Computed values

a-GaZnO (Ga:Zn = 5:1), Ga atom (neighbours O at 1.78, 1.84, 1.90 and 1.91 Å; nearest metal Ga at 2.92 Å; 4.43 Å from the defect) at an O vacancy (charge +1; the missing O was bonded to 3 Ga; nearest metals Ga at 1.5 Å, Ga at 1.9 Å, Ga at 2.2 Å, Ga at 3.2 Å and Ga at 3.6 Å) | r2SCAN meta-GGA (remark: a learned potential made the glass; this form is never the stable one in HSE06) | net s spin on the atom (in its PAW sphere) 0.001 electrons | net p spin on the atom (in its PAW sphere) 0.002 electrons | net d spin on the atom (in its PAW sphere) 0.001 electrons
SiCl(CH3)3 adsorbed on the Mo(110) surface | detailed balance with unit sticking on rev-vdW-DF2 (remark: this method missed its lab check on binding energies) | log10 of the desorption rate constant in s⁻¹ (200 °C) 9.2 | log10 of the desorption rate constant in s⁻¹ (300 °C) 10.3 | log10 of the desorption rate constant in s⁻¹ (400 °C) 11.0
MoSi2, step along [1-11] on the (110) surface, C11b structure, unreconstructed, one layer high, from the vicinal (4 3 -1) surface with terraces 13.7 Å wide, second lowest-energy edge termination in PBEsol at midway chemical potentials, whose least coordinated atom is Si with 5 neighbours, with 1 more Si atom per period than the crystal and its terraces would have | r²SCAN+rVV10 on rescaled PBEsol geometries (remark: this method missed its lab check) | step formation energy per period (chemical potentials midway between the pure elements' limits) 859 meV | step formation energy per length (chemical potentials midway between the pure elements' limits) 190.4 meV/Å | step formation energy per period (Mo-rich, at pure Mo's chemical potential) 1227 meV | step formation energy per period (Si-rich, at pure Si's chemical potential) 492 meV
4H-SiC, Si-site W (W_Si), most stable geometry for each charge state | r2SCAN meta-GGA (remark: not checked against measurements) | lowest principal value of the elastic dipole (positive if it expands the crystal) (charge 0) 7.8 eV | middle principal value of the elastic dipole (positive if it expands the crystal) (charge 0) 12.9 eV | highest principal value of the elastic dipole (positive if it expands the crystal) (charge 0) 12.9 eV
gas-phase ion-pair formation e⁻ + NiMe → Ni⁺ + CH3⁻ + e⁻ | ωB97M-V//ωB97X-D3(BJ) (remark: not checked against measurements; the double hybrid and the other functionals disagree) | thermochemical threshold energy at 0 K 10.07 eV
vacant O site near the boundary between Al2O3 and GaN(0001), 4.8 Å into the amorphous Al2O3 from interface 1, the Ga face, (0001), of GaN against Al2O3, total charge 0, reaction: the O vacancy + H2 → 2 H on its cations | r²SCAN + harmonic transition-state theory (remark: one path at one site in one model; only H's modes are counted; no tunnelling; not checked against measurements) | kinetic isotope effect on the forward rate, hydrogen over deuterium (at 125 °C) 2.3 | kinetic isotope effect on the forward rate, hydrogen over deuterium (at 400 °C) 2.1 | kinetic isotope effect on the reverse rate, hydrogen over deuterium (at 125 °C) 1.9 | kinetic isotope effect on the reverse rate, hydrogen over deuterium (at 400 °C) 1.6
a-InGaO (In:Ga = 1:5), O atom (bonded to 2 Ga; to 3 Ga without the defect; 3.54 Å from the defect) at interstitial H (charge +1; as a hydroxyl; nearest metals Ga at 2.3 Å, Ga at 2.4 Å, Ga at 2.5 Å, In at 3.1 Å and In at 3.2 Å) | r2SCAN meta-GGA (remark: not checked against measurements; a learned potential made the glass; without the cell's charged background, about 0.2 eV higher per unit of positive charge; with the core hole its sign may differ) | initial-state O 1s binding-energy shift (relative to its element's mean in the defect-free film) -0.41 eV | initial-state O 1s binding-energy shift (relative to the same atom without the defect) 0.09 eV
CH3CC/NbSi2(10-12) (Si-terminated) | RPBE//rev-vdW-DF2 (remark: the same calculation in rev-vdW-DF2 missed its lab check) | formation energy (against CH4(g) and H2(g)) 3.56 eV
cyclo[CH(SiI)CHCHCHCH] adsorbed on Si-terminated Mo3Si(110) | RPBE//rev-vdW-DF2 (remark: the same calculation in rev-vdW-DF2 missed its lab check) | formation energy (against HI(g), SiH4(g), CH4(g) and H2(g)) 5.75 eV
elementary step SiCl4* + * → SiCl3* + Cl* on Ru(0001) | r²SCAN+rVV10//rev-vdW-DF2 (remark: the same calculation in rev-vdW-DF2 missed its lab check) | activation barrier from the adsorbed reactant 0.52 eV | energy of the transition state relative to the gas-phase reactant -0.34 eV
dissociative electron capture by gaseous NHBr2 to give NHBr + Br⁻ | r²SCAN-D4//ωB97X-D3(BJ) (remark: not checked against measurements) | thermochemical threshold energy at 0 K -1.79 eV
the gas-phase dissociative ionization e⁻ + GeCl2(NMe2)2 → GeCl(NMe2)2 + Cl⁺ + 2 e⁻ | r²SCAN-D4//ωB97X-D3(BJ) (remark: not checked against measurements) | thermochemical threshold energy at 0 K 16.94 eV
the gas-phase dissociation Ru(EtCp)Et(CO)⁺ → Ru(EtCp)Et⁺ + CO | ωB97M-V//ωB97X-D3(BJ) (remark: not checked against measurements) | dissociation energy at 0 K 1.52 eV
carbon-doped oxide (SiCOH) with two CH3 for every three Si (amorphous Si27C18O45H54 model), one NH3 molecule | rev-vdW-DF2 on r²SCAN+rVV10 geometries (remark: not checked against measurements; the glass is a bond-switching model; in some cells a lower path may be missing, or what the saddle joins is unconfirmed, or the barrier is only a lower bound for its path, or the top is approximate, as no saddle converged) | barrier to permeation (highest point of the easiest path through the glass, relative to the free gas, median over 5 cells) 0.05 eV | barrier to diffusion (highest point of the easiest path through the glass, relative to the lowest site, median over 5 cells) 0.38 eV
two-atom system of uncharged Nb and In in free space, lowest electronic state found, relative to the separated-atom limit | scalar-relativistic ωB97M-V (remark: not checked against measurements) | interaction energy (2.4 Å apart) -0.833 eV
gaseous Ru(allyl)I(CO)⁺, doublet, cation of: (allyl)(carbonyl)iodoruthenium | ωB97X-D3(BJ) | Hirshfeld charge on the Ru atom 0.53 e | Hirshfeld charge on the allyl ligand 0.30 e | Hirshfeld charge on the I atom 0.08 e | Hirshfeld charge on the carbonyl ligand 0.09 e | Hirshfeld spin population on the Ru atom 0.71 | Hirshfeld spin population on the allyl ligand 0.02
gas-phase dissociation PO(OMe) → PO + OCH3 | PBE0-D3(BJ)//ωB97X-D3(BJ) (remark: not checked against measurements) | bond dissociation energy at 0 K 4.14 eV
the gas-phase ligand exchange Nb(CH3O)5 + SiH2Cl2 → Nb(CH3O)4Cl + SiH2ClOCH3 | ωB97M-V//ωB97X-D3(BJ) (remark: not checked against measurements; a lower saddle may exist) | transition-state enthalpy at 298 K (relative to the separated reactants, singlet path, step 1 of 2) -19.3 kJ/mol
stack of α-In2Se3-type In2S3 (fourfold side down), α-In2Se3-type In2S3 (fourfold side down) and α-In2Se3-type In2S3 (fourfold side up) (bottom to top) in AbBcA BaAcB AcBbA stacking, stacking order: bottom → top, anions: uppercase | r²SCAN+rVV10 (remark: not checked against measurements; rough, as the gap is nearly or fully closed) | interlayer binding energy (per interface) 16.04 meV/Å² | electrostatic potential step (vacuum above minus below) -1432.1 mV | out-of-plane 2D polarization (positive upward) -12.68 pC/m
Pca2_1 Hf0.5Zr0.5O2 (011) slab in vacuum (8 cation layers), polar c axis, layer-by-layer Hf/Zr ordering, coverage of 4 H2O on each face with 1 H⁺ relocated from the positive to the negative face, both per 37 Å² | LDA on r²SCAN+rVV10 geometries (remark: not checked against measurements; some molecules are loosely bound and turn easily; sensitive to the arrangement of H) | vacuum level at the polarization's positive face minus that at its negative face 1.18 eV
H-covered Ge(111) with one adatom bound to each topmost Ge, etch step (*Ge)3GeH + H2O(g) + H2O(g) → (*Ge)3Ge(OH) + H2(g) + H2O(g) (H2O replacing H, with a second H2O as the proton's relay), in-plane cell area of 1.25 nm² | rev-vdW-DF2//r²SCAN+rVV10 (remark: not checked against measurements) | co-adsorption energy of both molecules before reaction (negative if bound) -0.48 eV | reaction energy (from the separated reactants to the separated products) -0.07 eV | reaction energy (from the separated reactants to the adsorbed products, before desorption) -0.45 eV | desorption energy of both gaseous products 0.38 eV
I in place of one Rh atom 4.5 Å below the stepped Rh(211) surface | rev-vdW-DF2 (remark: this method missed its lab check on pure metals) | substitution energy (I taken from gaseous HI minus ½ H2, Rh returned to solid Rh) 2.35 eV
clean W(110) surface, surface W atom (bonded to 10 W, and to O of the adsorbate; level with the adsorbate-free surface's top heavy atom; one of 5 alike) beside reacted O3 (split into 3 × O (on W)), areal coverage of 0.88 per square nanometer | PBEsol ΔSCF on r²SCAN+rVV10 geometries (remark: its lab check passed, but had no case like this; other products may be lower) | core-level W 4f7/2 binding energy (from the Fermi level, calibrated to one measured line) 31.46 eV | core-level W 4f7/2 binding-energy shift (relative to the substrate's own line) 0.07 eV
InGaZnO4 in the amorphous phase, O atom (bonded to 1 In and 2 Zn; 3.52 Å from the defect) at interstitial H (charge -1; as a hydroxyl; nearest metals Zn at 2.2 Å, Zn at 2.3 Å, Ga at 2.4 Å, In at 2.7 Å and In at 3.0 Å) | LAK on r²SCAN geometries (remark: such values missed their lab check; a learned potential made the glass; it may ionize in a larger cell; metals trap two of the electrons, and in HSE06 such forms are almost never as stable as charge +1; includes a lasting rearrangement of the glass) | quadrupole coupling C_Q of ¹⁷O 4.27 MHz